Computed values

We ran HSE06+D3(BJ) on CdI4V [C2/m, No. 12] and found that its calculated band gap is 2.36 eV.
We ran AM05 on HfPt2Y [P4/mmm, No. 123] and found that its calculated band gap is 0.00 eV.
We ran HSEsol on B4In2PSb5 [P3m1, No. 156] (+1.5% isotropic strain within the (0001) plane) and found that its calculated band gap is 0.00 eV.
When Co3NiSi4Yb2 [C222, No. 21] is calculated with DFT (r2SCAN) (remark: 4f levels left out), the calculated band gap is 0.00 eV.
In the lab, SiC (P63mc) shows a band gap of 3.26 eV (4H, 300 K). When 4H-carborundum [P6_3mc, No. 186] (initial symmetry P63mc, configuration 2) is calculated with B3LYP, the calculated band gap is 3.83 eV.
When AtCl2I [P-1, No. 2] is calculated with HISS+SOC, the calculated band gap is 1.53 eV.
When Co3IrNi [Imm2, No. 44] (-1% isotropic strain within the (010) plane) is calculated with r2SCAN+SOC, the calculated band gap is 0.00 eV.
When zinc tungsten oxide (ZnWO4) [P2/c, No. 13] (+2% [001] uniaxial strain) is calculated with DFT (r2SCAN), the calculated band gap is 3.24 eV.
We ran hybrid DFT (HSE06) on AlB5N5Sb [P-6m2] and found that its calculated band gap is 0.00 eV.
We ran DFT-PBEsol on C3Mn4O [R-3m, No. 166] and found that its calculated band gap is 0.00 eV.
When IrSSe3Sn [Pm, No. 6] is calculated with DFT (r2SCAN), the calculated band gap is 0.00 eV.
When RhCo3N [Pm-3m] is calculated with hybrid DFT (HSE06), the calculated band gap is 0.00 eV.
When MnPdY [Pmma, No. 51] is calculated with PBEsol+SOC (remark: not the ground state; doubtful), the calculated band gap is 0.00 eV.
We ran HSE12s on HfFe2Pd9 [P4/mmm] (+1% biaxial strain in the (110) plane) and found that its calculated band gap is 0.00 eV.
We ran DD-RSH-CAM on ordered MgSe0.25S0.25Te0.5 [Ama2, No. 40] and found that its calculated band gap is 3.11 eV.
We ran PBEsol+DMFT on VRu2TiN4 [P3m1] and found that its calculated band gap is 0.00 eV.
We ran SOGGA11 on Hf2PtSi2 [C2/m, No. 12] and found that its calculated band gap is 0.00 eV.
When CaO6SeTi [P312, No. 149] is calculated with DFT-PBEsol, the calculated band gap is 1.97 eV.
When PdGeSe4 [P2/m] (+2% biaxial strain in the (100) plane) is calculated with rev-vdW-DF2, the calculated band gap is 0.00 eV.
When KNp2S6 [Immm, No. 71] is calculated with HISS, the calculated band gap is 0.00 eV.
We ran DFT (LDA) on silicon(IV) sulfide (SiS2) [P6_3/mmc, No. 194] and found that its calculated band gap is 0.00 eV.
When AsB2P [I-42d, No. 122] (uniaxial [001] strain of +1.6%, laterally clamped) is calculated with hybrid DFT (HSE06), the calculated band gap is 1.84 eV.
When ordered Cd0.75Hg0.25S0.5Se0.5 [R3m, No. 160] is calculated with DFT (r2SCAN), the calculated band gap is 0.59 eV.
We ran DFT (LDA) on SbTa5 [P2/m, No. 10] and found that its calculated band gap is 0.00 eV.
We ran DFT (r2SCAN) on Ag3F7Ge [R3m, No. 160] (+1.5% [11-20] uniaxial strain) and found that its calculated band gap is 1.15 eV.
In the lab, unstrained Y2O3 (Ia-3) shows a band gap of 5.6 eV (approximate). When A-type Y2O3 [P-3m1] (-3.6% uniaxial strain along [1-100], other dimensions held) is calculated with TM, the calculated band gap is 4.26 eV.
We ran hybrid DFT (HSE06) on MgPb3Se6Sn2 [P3m1, No. 156] (-2% [11-20] uniaxial strain) (remark: doubtful: the gap is so narrow that the bands may be crossed or inverted) and found that its calculated band gap is 0.14 eV.
When Br3FH2Sc2 [P3m1, No. 156] is calculated with M06-SX, the calculated band gap is 4.44 eV.
We ran DFT (r2SCAN) on GaMoRh6 [P4/mmm, No. 123] and found that its calculated band gap is 0.00 eV.
When In2AlGaSe6 [R3m] (+1.5% uniaxial strain along [11-20], other dimensions held) is calculated with MS1, the calculated band gap is 0.86 eV.
We ran rev-vdW-DF2 on TlGaSSe [P3m1] (+2.25% uniaxial strain along [1-100], other dimensions held) and found that its calculated band gap is 0.15 eV.
When Al2WZr2 [P4/mbm, No. 127] is calculated with hybrid DFT (HSE06), the calculated band gap is 0.00 eV.